Calculated properties

With scalar-relativistic r2SCAN, we obtain for an isolated pair of neutral Mo and Hf atoms (lowest electronic state found, the interaction energy over the bare nuclei's repulsion) (remark: not checked against measurements) a screening function at an interatomic distance of 0.8 Å of 0.0109, a screening function at an interatomic distance of 0.9 Å of 0.00723 and a screening function at an interatomic distance of 1 Å of 0.00478.
With RPBE//rev-vdW-DF2, we obtain for Ir(CH₂CHCH₂)(CO)₃* + O* → Ir(CO)₃* + CH₂CH(CH₂)O* on Ir(111) (remark: a bond is so stretched that an adsorbate may be little more than its pieces; a ligand is bound by another atom than usual; the saddle is only one stage's, and another may be higher; the barrier may be far too high, as the path may not begin at the reactant's lowest pose; DFT didn't follow the whole path) an activation energy relative to the separately adsorbed reactants of 2.79 eV.
With transition-state theory on rev-vdW-DF2//r2SCAN+rVV10 (no better than guessing on published processes), we obtain for the initial uptake of MoOCl4 after the inhibitor (dimethylamino)trimethylsilane (100 Pa; a full layer wherever it stays) on clean Mo(110) compared with amorphous SiO₂ with an OH density of 4.1 nm⁻² (precursor at 10 Pa) (remark: this method missed its lab check on sticking probabilities; first steps on ideal surfaces, not a film's selectivity; one patch of a glass that a learned potential made; the slab has a lower form; this approach missed its lab check on selectivity; uptake on Mo(110) may be too high) a log10[uptake rate on Mo(110) / uptake rate on SiO₂] at 250 °C of 20.2.
With DFT (r2SCAN), we obtain for an extra Ru atom in amorphous Pd80Si20 (relaxed from the largest voids, mean over sites) (remark: a learned potential made the glass) a QTAIM charge of Ru at the equilibrium position of -0.23 e, an atomic volume of Ru at its relaxed site from Bader analysis of 15.7 Å³, an atomic magnetic moment of Ru at a local energy minimum of 0.2 Bohr magnetons and a relaxed NN distance around Ru of 2.34 Å.
Calculations on the reaction Hf(NMe2)4 → C8H23HfN4* + H* (by C-H scission; Hf(NMe2)4 = tetrakis(dimethylamido)hafnium) at a full inhibitor layer of trimethoxy(propyl)silane (bound by Si(nPr)(OMe)3 → SiC5H13O2* + CH2O* + ½ H2; 2.0 per nm²) on W (110), bare (1.48 nm² cell, gas at 10 Pa) with transition-state theory on r2SCAN+rVV10 (remark: not checked against measurements; an unconfirmed saddle; the inhibitors move aside, over an unknown barrier; with estimated vibrations) yield an Arrhenius Ea of the reaction from the adsorbed state at 250 °C of 1.21 eV, a log₁₀ of the Arrhenius prefactor for the surface reaction starting from the adsorbed state, in s⁻¹, at 250 °C of 8.5, a base-10 logarithm of the unimolecular rate constant from the adsorbed state in s⁻¹ at 250 °C of -3.1, a log10 of the rate constant of the reverse reaction in s⁻¹ at 250 °C of 4.0 and a log10 of the reaction probability at 250 °C of -14.7.
With hybrid DFT (HSE06), we obtain for interstitial fluorine in amorphous indium gallium oxide (In:Ga = 3:1) (at a site where it rests at charge -1 as a fluoride ion, with F bonded to Ga at 2.06 Å, In at 2.15 Å, Fermi level at the conduction band minimum, against ½F2) (remark: a learned potential made the glass; not checked against measurements; one site in one model) an energy required to form the defect in charge state -1 of -2.50 eV.
With ωB97X-D3(BJ), we obtain for the reactant complex of the gas-phase oxidative addition IrCp(CO) + SiH2Cl2 → Ir(SiH2Cl)CpCl(CO) (triplet) a S − S(separated reactants) at 298 K and 1 bar of -175.8 J/(mol K), a length of the additional Ir-Cl bond between the two reactants of 2.86 Å, a Mayer bond order of the additional Ir–Cl bond between the two reactants of 0.25, a Hirshfeld partial charge summed over the first reactant's atoms of 0.31 e and an α minus β electron population on the first reactant's atoms of 1.43.
Calculations on ditungsten carbide in Pbcn with rev-vdW-DF2 (remark: not checked against measurements) yield a ΔfG at T = 200 °C within the harmonic approximation of -0.089 eV/atom, a ΔfG at T = 300 °C within the harmonic approximation of -0.092 eV/atom and a ΔfG at T = 400 °C within the harmonic approximation of -0.094 eV/atom.
With a collision-limit estimate on ωB97M-V//PBE0-D3(BJ), we obtain for the gas-phase reaction Sn(allyl)Me3 → SnMe3 + allyl (remark: not checked against measurements) a common logarithm of an upper bound on the high-pressure-limit rate constant in s⁻¹ at 200 °C of -6.8, a common logarithm of an upper bound on the high-pressure-limit rate constant in s⁻¹ at 300 °C of -2.4 and a common logarithm of an upper bound on the high-pressure-limit rate constant in s⁻¹ at 400 °C of 0.7.
With LAK, we obtain for CaCu₄Al₈ in I4/mmm (r2SCAN structure) an average Fermi velocity of 8.17 ×10⁵ m/s.
With LAK on r2SCAN geometries, we obtain for an O atom (bonded to 3 In at 2.04 to 2.13 Å) in low-density amorphous InGaZnO₄ (4.75 g/cm³) (defect-free, quenched sample 1) (remark: such values missed their lab check; a learned potential made the glass) a C_Q(¹⁷O) of 5.07 MHz.
Calculations on a substitutional Se atom (Se_Si) in c-silicon (charge +1, spin 1/2, about Td symmetry, nucleus: Si with 4 Si at 2.35 to 2.36 Å, 3.71 Å from the atom with the most spin, mean of 12 alike) with r2SCAN on HSE06 geometries yield a net unpaired spin inside the atomic Voronoi polyhedron of 0.009 electrons.
With RPBE//rev-vdW-DF2, we obtain for the reaction Mo(cyclo[C(CH2)CHCHCHCHCH])(PhMe)* → Mo(PhMe)* + cyclo[C(CH2)CHCHCHCHCH]* on Mo(110) (remark: this method puts whole depositions too far uphill) a reaction energy at infinite separation of the adsorbed species of -0.74 eV.
Calculations on interstitial Zn in diamond-cubic Ge in Fd-3m (in its lowest form at each charge) with DD-r2SCAN yield a relaxation volume for q = +2, EF at the VBM of 16.9 Å³, a V_rel (q = +2, EF = CBM) of 32.4 Å³, a gradient of formation energy against tensile biaxial strain, (001) plane, charge +2, p-type limit (EF at VBM) of -101 meV/% and a slope of defect formation energy vs. tensile strain, uniaxial stress along [110], charge +2, Fermi level at the valence band edge of -50 meV/%.
With a collision-limit estimate on ωB97M(2)//PBE0-D3(BJ), we obtain for the gas-phase reaction ZnCl2(thf) → ZnCl2 + THF (thf: tetrahydrofuran) (remark: not checked against measurements) a common logarithm of an upper bound on the high-pressure-limit rate constant in s⁻¹ at 200 °C of 8.6, a common logarithm of an upper bound on the high-pressure-limit rate constant in s⁻¹ at 300 °C of 10.2 and a common logarithm of an upper bound on the high-pressure-limit rate constant in s⁻¹ at 400 °C of 11.2.
With ωB97M-V//ωB97X-D3(BJ), we obtain for the gas-phase dissociation TaCl3(OH)⁻ → TaCl2(OH)⁻ + Cl (remark: not checked against measurements; spin-contaminated) a ΔE of dissociation at 0 K of 4.99 eV.
With r2SCAN+rVV10//rev-vdW-DF2, we obtain for an adlayer of CH3 on Si-terminated CoSi2(111) (1.12 nm² cell) (remark: not checked against measurements; lies above a mixture of thinner and denser layers in rev-vdW-DF2) a ΔE_ads per adsorbate (mean, 3.6 nm^-2, negative = exothermic) of -2.34 eV.
With PBE0-D3(BJ)/SMD//B3LYP-D4, we obtain for the wet-etch step in which HF in water breaks the Si-O bond of the SiO₂ cluster model Si(OH)₃-OSiH₃ (no further explicit waters, etchant at 1 mol/L, associative path) (remark: this method missed its lab check) an effective activation Gibbs energy at 25 °C (maximum rise above the lowest preceding minimum, reactants included) of 97.9 kJ mol⁻¹ and a log10 of the reaction rate per bond in 1/s from the Eyring equation at 25 °C with 1 M etchant of -4.4.
Calculations on the gas-phase dissociative electron attachment e⁻ + SiMeI3 → SiI3 + CH3⁻ with r2SCAN-D4//ωB97X-D3(BJ) (remark: not checked against measurements) yield a thermochemical reaction threshold ΔE(0 K) of 3.41 eV.
With optB88-vdW//rev-vdW-DF2, we obtain for the reaction cyclo[CH(SiI3)CHCHCHCH]* → (Cp)* + SiI3* on Si-terminated TaSi2(10-12) (remark: the same calculation in rev-vdW-DF2 missed its lab check) a forward activation barrier from the adsorbed reactant of 0.88 eV and an ETS relative to the gas-phase reactant of -0.61 eV.
Calculations on a Fe interstitial defect (Feᵢ) in α-quartz silica in P3₂21 (charge +2, spin 2, about C1 symmetry, nucleus: O with 2 Si at 1.66 to 1.67 Å and 1 Fe at 2.25 Å, 2.25 Å from the atom with the most spin) with r2SCAN on HSE06 geometries yield a net unpaired spin inside the atomic Voronoi polyhedron of 0.046 electrons.
Calculations on a Zn atom (neighbours O at 1.93, 1.94 and 1.97 Å; nearest metal Ga at 2.95 Å; 2.34 Å from the defect) at an O vacancy (charge +1; the missing O was bonded to 2 Ga and 1 Zn; nearest metals Ga at 1.5 Å, Zn at 2.3 Å, Ga at 2.4 Å, Ga at 3.0 Å and Zn at 3.5 Å) in amorphous gallium zinc oxide with an atomic Ga:Zn ratio of 5:1 with DFT (r2SCAN) (remark: not checked against measurements; a learned potential made the glass; the isotropic part lacks core polarization; this form is never the stable one in HSE06) yield a ⁶⁷Zn Fermi contact coupling constant of 30.9 MHz, a principal ⁶⁷Zn HFCC (smallest in magnitude) of 27.4 MHz, a ⁶⁷Zn hyperfine coupling Ayy (intermediate-magnitude principal value) of 29.1 MHz and a largest-magnitude principal component of the zinc-67 hyperfine interaction of 36.2 MHz.
With r2SCAN-D4/SMD//B3LYP-D4 with no outer waters, we obtain for [MoO(OH)₃(H₂O)](aq) + NH₂OH(aq) = [MoO(NH₂OH)(OH)₃](aq) + H₂O (ligand, in any protonation state: hydroxylamine) (remark: not checked against measurements, and ωB97M-V/SMD's mean absolute error on binding constants is 8.1 log units) a log K at 25 °C of 7.4.
Calculations on an isolated Na⁰–Hf⁰ atom pair (lowest electronic state found) with scalar-relativistic r2SCAN yield an energy gap between the two lowest electronic configurations found at 1.3 Å of 0.22 eV, an energy gap between the two lowest electronic configurations found at 1.4 Å of 0.25 eV, an energy gap between the two lowest electronic configurations found at 1.5 Å of 0.59 eV, an energy gap between the two lowest electronic configurations found at 1.6 Å of 0.81 eV, an energy gap between the two lowest electronic configurations found at 1.8 Å of 0.64 eV and an energy gap between the two lowest electronic configurations found at 2 Å of 0.50 eV.